Simulation summary

formula  symmetry  case  theory  remark  average lattice thermal conductivity at room temperature (r2SCAN, dispersion-corrected for layered and chain structures) [W/(m K)]  lattice thermal conductivity along the least conductive direction at room temperature (BTE, r2SCAN) [W/(m K)]  lattice thermal conductivity anisotropy ratio κ_max/κ_min at room temperature (BTE, r2SCAN)
niobium(IV) fluoride (NbF4)  #139  temperature: 300  Boltzmann equation in r²SCAN+rVV10  without scattering by spins  4.40  1.79  3.17